Calculated properties

HSE06 run on HgZnTe2 [I-42d, tetragonal], under an applied pressure of 1.5 GPa finished: lowest optical-branch frequency at the BZ center (negative for an imaginary mode) = 28.66 1/cm